{"formula": "BaPd2Sn", "sg": "Pnma, orthorhombic", "xc": "DFT (r2SCAN)", "shear modulus [GPa]": 22, "Young's modulus of elasticity [GPa]": 60}
{"formula": "Hf3Os2AuBi", "sg": "I4/mmm, tetragonal", "xc": "DFT (r2SCAN)", "volume [Å³ per atom]": 20.1}
{"formula": "CaPo", "sg": "P63/mmc", "case": "interstitial H", "xc": "the study of a defect (r2SCAN, against HSE06's band edges, with one trapped carrier's self-interaction removed)", "defect formation energy at mid-gap under the most favorable growth conditions [eV]": 1.90}
{"formula": "Ag2ZnSiTe4", "sg": "I-4, tetragonal", "case": "H interstitial defect", "xc": "the study of a defect (r2SCAN, against HSE06's band edges)", "defect formation energy at mid-gap under the most favorable growth conditions [eV]": 1.63}
{"formula": "Pt3Sc4GeO14", "sg": "R-3m", "xc": "DFT (r2SCAN)", "volume [Å³ per atom]": 10.7}
{"formula": "CaGeSiO5", "sg": "P212121", "xc": "DFT (r2SCAN)", "magnetic moment per atom [μB per atom]": 0.00}
{"formula": "Sc3SbTe3", "sg": "I4_132, cubic", "xc": "r2SCAN+rVV10", "calculated VBM–CBM gap [eV]": 0.00}
{"formula": "CeHf2O6", "sg": "Pbcn, orthorhombic", "xc": "PBE0", "magnetic moment per atom [μB per atom]": 0.00}